First-principles data

| formula | system | functional | remark | energy of the product minus that of the free molecule plus the empty glass [eV] |
|---|---|---|---|---|
| Si₅₂N₅₆H₁₆ supercell representing Si-rich amorphous SiN:H with 13 at% H | reaction Si-N + HF → Si-F + H-N of one molecule with one Si-N bond, at one 1.78 Å bond selected for its low-energy transition state, attacked Si coordinated to 3 N and 1 Si, leaving N to 3 Si at 103° and 113° to that bond | PBE0-D3(BJ) on r²SCAN+rVV10 geometries | the same calculation in r2SCAN+rVV10 missed its lab check on reaction energies; the glass is a bond-switching model; the attacked bond doesn't fully break | -1.37 |